Computed values

With r²SCAN, we obtain for substitutional scandium on the tantalum site (Sc_Ta) (3-fold site) in hexagonal perovskite Ba5Ta4O15 (1/4 substitution) an a of 5.793 Å, a c of 12.03 Å, a mean distance between the dopant and its 3 nearest neighbours of 2.050 Å and a change in cell volume per atom of 1.323 %.

Calculations on Bi substituting for Si (next to 3 Ge, 2 Si and 5 W) in W4Ge3Si5 (Amm2) (1 in 15) with rSCAN yield a N(E) within ~0.4 eV of E_F of 0.165 states/eV per atom.

With r²SCAN, we obtain for a neutral vacancy on the scandium sublattice (V_Sc) (site 2 of 2) in monoclinic Sc3Ti2TaN6 (#12) (supercell size: 36 atoms, reference: pure elements) an E_form of 3.64 eV.

Calculations on a neutral vacancy on the gold sublattice (V_Au) in rhombohedral Mg4Rh2AuCu (#166) (supercell size: 32 atoms, reference: pure elements) with HSE06 (remark: doubtful: it includes the strain energy of another functional's geometry) yield an E_form of 1.35 eV.

With r²SCAN, we obtain for a (001) slab of monoclinic NbCuTe2 (#11) (thickness t = 6.9 Å) a vacuum work function of 4.30 eV.

With HSE06, we obtain for a neutral vacancy on the germanium sublattice (V_Ge) (site 7 of 11) in monoclinic Ge11SiC4 (#6) (supercell size: 48 atoms, reference: pure elements) (remark: doubtful: it includes the strain energy of another functional's geometry) an E_form of 0.54 eV.

With PBEsol+D3, we obtain for a (11-20) slab of trigonal KNaCd2Sb2 (#164) (thickness t = 7.2 Å) an E_vac − E_VBM of 3.97 eV.

With PBEsol+DMFT, we obtain for a neutral vacancy on the palladium sublattice (V_Pd) in cubic Pd6BiO8 (#225) (30 atoms per supercell) a largest long-lived d-shell local moment in the paramagnetic state of 0.028 Bohr magnetons and a max. d-shell μ_inst of 0.896 Bohr magnetons.